DFT results

crystal; space group; case; method; result
La4AuGa3; Pmm2; Mössbauer signal from 197Au nuclei; r2SCAN; "quadrupole splitting ΔE_Q of Au 2.19 mm/s; electric field gradient V_zz at Au 19.9 ×10²¹ V/m²; (V_xx − V_yy)/V_zz at the Au site 0.46"
La2AuAl2; C2/m; 197Au Mössbauer spectrum; r2SCAN; "quadrupole splitting ΔE_Q of Au 1.58 mm/s; electric field gradient V_zz at Au 14.5 ×10²¹ V/m²; (V_xx − V_yy)/V_zz at the Au site 0.42"
PdCuAu2; P4/mmm; Mössbauer signal from 197Au nuclei; r2SCAN; "quadrupole splitting ΔE_Q of Au 0.26 mm/s; electric field gradient V_zz at Au 2.47 ×10²¹ V/m²; (V_xx − V_yy)/V_zz at the Au site 0.00"
Ir2ZrIn; I4/mmm; 193Ir Mössbauer spectrum; r2SCAN; "quadrupole splitting ΔE_Q of Ir 1.19 mm/s; electric field gradient V_zz at Ir 7.72 ×10²¹ V/m²; (V_xx − V_yy)/V_zz at the Ir site 0.00"
IrPS; P213; 193Ir Mössbauer spectrum; r2SCAN; "quadrupole splitting ΔE_Q of Ir -0.86 mm/s; electric field gradient V_zz at Ir -5.56 ×10²¹ V/m²; (V_xx − V_yy)/V_zz at the Ir site 0.00"
CsAuSe3; C2/c; 197Au Mössbauer spectrum; r2SCAN+rVV10; "quadrupole splitting ΔE_Q of Au -5.01 mm/s; electric field gradient V_zz at Au -47.2 ×10²¹ V/m²; (V_xx − V_yy)/V_zz at the Au site 0.05"
Ba3BiRuIrO9; Cc; Mössbauer signal from 193Ir nuclei; r2SCAN; "quadrupole splitting ΔE_Q of Ir 6.13 mm/s; electric field gradient V_zz at Ir 39.4 ×10²¹ V/m²"
Ag5AuF8; I-4; Mössbauer signal from 197Au nuclei; r2SCAN; "quadrupole splitting ΔE_Q of Au -2.31 mm/s; electric field gradient V_zz at Au -21.8 ×10²¹ V/m²; (V_xx − V_yy)/V_zz at the Au site 0.00"
ScCoIr2B; P4/mmm; Mössbauer signal from 193Ir nuclei; r2SCAN; "quadrupole splitting ΔE_Q of Ir -2.99 mm/s; electric field gradient V_zz at Ir -19.1 ×10²¹ V/m²; (V_xx − V_yy)/V_zz at the Ir site 0.30"
Y2NiAuC; P4/mmm; Mössbauer signal from 197Au nuclei; r2SCAN; "quadrupole splitting ΔE_Q of Au -0.68 mm/s; electric field gradient V_zz at Au -6.40 ×10²¹ V/m²; (V_xx − V_yy)/V_zz at the Au site 0.00"
Sr2AuTe; Cmcm; 197Au Mössbauer spectrum; r2SCAN+rVV10; "quadrupole splitting ΔE_Q of Au 1.31 mm/s; electric field gradient V_zz at Au 11.1 ×10²¹ V/m²; (V_xx − V_yy)/V_zz at the Au site 0.88"
YAuAl3; I4mm; Mössbauer signal from 197Au nuclei; r2SCAN; "quadrupole splitting ΔE_Q of Au -0.43 mm/s; electric field gradient V_zz at Au -4.10 ×10²¹ V/m²; (V_xx − V_yy)/V_zz at the Au site 0.00"